DFT results

When strontium ferrate(IV) [Pm$\bar{3}$m, #221] is calculated with DFT-HSE06, the heat of formation is -2.05 eV atom⁻¹.
When K2BeGeTe4 [I-42m] is calculated with r²SCAN+rVV10, the Wulff-shape surface energy Σγ_hkl A$_{hkl}$/ΣA_hkl is 0.37 J/m^2, the Wulff area fraction of the main facet family is 33 %, the equilibrium crystal shape (ECS) flatness is 1, the particle elongation (Gibbs–Wulff construction) is 1.45, the sphericity of the Wulff shape is 0.95 and the nanoparticle formation energy (size 5 nm) is -0.582 eV atom⁻¹.
We ran DFT-HSE06 on MnN [R-3c] and found that its calculated electronic band gap is 0.00 eV.
We ran DFT-r2SCAN on AgAl12O18 [P2/m] and found that its mean atomic volume is 10.9 Å3/atom.
We ran DFT-HSE06 on ZnIn$_{2}$SnN$_{4}$ (zinc indium tin nitride) [I$\bar{4}$2m, #121] and found that its calculated electronic band gap is 0.85 eV.
We ran DFT-r2SCAN on the (100) surface of Cu$_{2}$Cr$_{3}$IrSe$_{8}$ (copper chromium iridium selenide) [P4$_{3}$32, #212] and found that its electron work function is 5.44 eV.
When the V-W-In compound VW$_{8}$In [R3m, #160] is calculated with DFT-r2SCAN (remark: 47% if the elements aren't told apart), the Wulff area fraction of the main facet family is 35 %.
When AlGeTe [P3m1, #156] is calculated with r²SCAN+rVV10, the energy to create one tellurium vacancy on a crystal facet is 1.90 eV.
We ran r²SCAN+rVV10 on SrBi$_{2}$O$_{4}$ (strontium bismuth oxide) [P2$_{1}$/m, #11] and found that its heat of formation is -1.82 eV atom⁻¹.
We ran DFT-r2SCAN on FeCoAlGe (iron cobalt aluminum germanide) [F$\bar{4}$3m, #216] and found that its crystallographic density D$_{x}$ is 7.72 g/cm³, its energy above the convex hull of competing phases is 160 meV per atom, its cohesive energy E$_{c}$ is 4.35 eV atom⁻¹ and its electronic density of states at the Fermi level N(E$_{F}$) is 0.19 per eV per atom.
When the (110) surface of Be5Sb2Te4 [Pnma] is calculated with r²SCAN+rVV10, the γ$_{surf}$ is 0.62 J/m^2.
When KBaCuSnSe4 [I222] is calculated with DFT-r2SCAN, the heat of formation is -1.07 eV atom⁻¹.